1. Zr4SiN2 (Cmcm): r2SCAN EFG tensor eigenvalue Vzz for Si -1.58 ×10²¹ V/m², asymmetry parameter η of the Si EFG tensor 0.73, EFG tensor eigenvalue Vzz for N -1.49 ×10²¹ V/m², asymmetry parameter η of the N EFG tensor 0.80, N quadrupolar coupling magnitude 0.737 MHz, highest pure quadrupole resonance frequency of nitrogen 0.699 MHz
2. Te3Se (No. 65): r2SCAN+rVV10 EFG tensor eigenvalue Vzz for Se 2.96 ×10²¹ V/m², asymmetry parameter η of the Se EFG tensor 0.61